Calculated properties

formula; symmetry; functional; atomic volume [Å³ per atom]
CuHg2InSe4; Cm; HSE06; 27.1
Li2Sr2Ge3; No. 63; PBEsol; 22.7